At the rVV10 level, CAl4F6O in R3m (remark: without LO-TO splitting) shows a highest optical phonon frequency at Γ of 1994 cm-1.
According to r²SCAN, Ni3AuCu2In2 in Amm2, no. 38 has an average volume per atom of 14.0 A^3/atom.
According to rVV10, Ti2ZrMoS8 in P2/m (-0.75% uniaxial strain along [100]) has a density of states within about 0.4 eV of the Fermi energy of 0.421 states/eV per atom, a spin polarization ratio near the Fermi energy of 5.61 %, a maximum local spin moment of 0.511 Bohr magnetons, a strain energy per atom of 0.418 meV atom⁻¹ and a uniaxial stress (tension positive) of -0.927 GPa.
At the SevenNet-l3i5 (machine-learned potential) level, Y6C2N in C2/m, no. 12 (biaxial ε∥ = +3%, (010) plane) shows an average volume per atom of 23.5 A^3/atom.
According to PET-OMat-S (machine-learned potential), PdNi4Cu4In3 in P3m1 has an average volume per atom of 14.0 A^3/atom.
According to HSE06+D3(BJ), C6H9N3S2 in P21, no. 4 (biaxial ε∥ = +2.4%, (001) plane) has an effective mass of electrons of 2.63 mₑ.
According to PBEsol, Cd3SSe2 in P3m1 has an effective mass of electrons of 0.07 mₑ.
At the r²SCAN level, Pb2CrWO6 in Fm-3m, no. 225 (uniaxial [110] strain of +1.6%) shows an average volume per atom of 12.4 A^3/atom.
At the EAM (force field) level, TaNi in Pm-3m, no. 221 shows an average volume per atom of 13.9 A^3/atom.
According to PBEsol, Cd4HgZnSe6 in P3m1, no. 156 has an a-axis length of 4.246 Å, a length of lattice vector c of 20.93 Å, a crystallographic density Dx of 6.044 g/cm^3 and a mean NN distance of 2.586 Å.
According to PBEsol, TaCoSi in F-43m, no. 216 has an average volume per atom of 14.4 A^3/atom.
At the PBEsol+DMFT level, CaRu2S5O in Cm, no. 8 (uniaxial [100] strain of -2%) shows a max. long-lived d moment (PM state) of 0.200 Bohr magnetons, a largest instantaneous d-shell moment m_inst of 1.443 Bohr magnetons and a mass enhancement factor of 1.235.
At the PBEsol level, TiSn3S6Se2 in C2 (-1.6% biaxial strain in the (100) plane) shows an average volume per atom of 22.7 A^3/atom.
At the PBEsol level, AgTi7 in Fm-3m, no. 225 shows an average volume per atom of 16.6 A^3/atom.
According to vdW-DF2, Mn2Pd3Al in P4mm (spins ferromagnetic) has a net magnetization of 1.31 μB/atom.
According to r²SCAN, Sc6ZrNb in Pmm2, no. 25 has an average volume per atom of 23.2 A^3/atom.
According to GLLB-SC, Mg4SSe3 in Amm2, no. 38 has an effective mass of electrons of 0.26 mₑ.
According to r²SCAN, GdRu2GeSi in I4mm, no. 107 has an average volume per atom of 17.3 A^3/atom.
According to r²SCAN, Sr2Cr3As2O2 in I4/mmm, no. 139 (spin-restricted) (remark: doubtful: it includes the strain energy of another functional's geometry) has an energy difference ΔE relative to the ferromagnetically initialised solution of 952.8 meV per Cr atom.
According to PBEsol, Fe2Al2Si in P-3m1, no. 164 has an E_form of -0.38 eV atom⁻¹.
At the SevenNet-0 (machine-learned potential) level, RbHgCO3F in P-6m2, no. 187 shows a GH of 14.73 GPa, a Young's modulus (Voigt–Reuss–Hill average) of 40.19 GPa, a c11 of 74.53 GPa, a c12 of 44.96 GPa, a c13 of 35.48 GPa and a c33 of 66.08 GPa.
According to MACE-MPA-0 (machine-learned potential), Mg2Y6N in Fm-3m, no. 225 (biaxial ε∥ = -1.6%, (001) plane) has an average volume per atom of 26.4 A^3/atom.
At the SOGGA level, SrMoCO2 in P4/mmm, no. 123 shows an average volume per atom of 12.7 A^3/atom.
According to BLYP, KCN in R3m, no. 160 (under 5 GPa) has a harmonic mean of the directional hole effective masses of 3.485 mₑ.